Simulation summary

Hf3CoRu2B3 (space group No. 38); LDA; mixing energy relative to HfRuB and HfCoB in the P-62m structure: 7.899 meV per atom